crystal  system  functional  remark  ΔBE(Ti 2p3/2) vs. the substrate peak [eV]  final-state relaxation term in BE(Ti 2p3/2) − BE(substrate Ti 2p3/2) [eV]
bare rutile TiO2(110)  surface Ti atom (bonded to 5 O, and to C of the adsorbate; 0.9 Å below the adsorbate-free surface's top heavy atom) beside the adsorbed product of the step InMe3 → InMe2* + Me*, coverage 0.87 per nm²  r²SCAN ΔSCF on r²SCAN+rVV10 geometries  its lab check passed, but had no case like this; the product may have lower forms; less sure, as electrons probably drifted into a level that the hole pulls down; less sure for a transition metal in a compound  -0.32  0.16